Simulation summary

K<sub>2</sub>RbBiF<sub>6</sub> (R3, No. 146) was studied in HSE (remark: doubtful: it includes the strain energy of another functional's geometry), where its mixing enthalpy with respect to R3 Rb<sub>3</sub>BiF<sub>6</sub> and R3 K<sub>3</sub>BiF<sub>6</sub> equals 0.506 meV/atom.